Compound	Symmetry	Functional	Reflectance at 450 nm [%]	Reflectance at 550 nm [%]	Reflectance at 633 nm [%]	Reflectance at 650 nm [%]
Ti2V3Mn	R-3m, rhombohedral	r²SCAN	61	64	64	64
La3WC3	Cmcm, orthorhombic	r²SCAN	39	41	43	42
La5Ni5Cu2	C2/m, monoclinic	r²SCAN	55	55	57	58
ScAu2Al2	P4/nmm, tetragonal	r²SCAN	51	50	50	50
ErNi2Si2	I4/mmm, tetragonal	r²SCAN	38	41	50	52
Dy3Ru2Ge3	Cmcm, orthorhombic	r²SCAN	43	43	45	45
TaVAl2	I4/mmm	r²SCAN	48	51	60	61
YIr2Si2	P4/nmm, tetragonal	r²SCAN	44	49	53	53
BaCuAl2	R3m	r²SCAN	44	50	45	45
Fe2Ni2Ga	R-3m, rhombohedral	r²SCAN	52	53	56	55
Nb2BN	Cmcm, orthorhombic	r²SCAN	47	47	50	50
Ti3Ni2Al3	P-62m, hexagonal	r²SCAN	54	58	62	62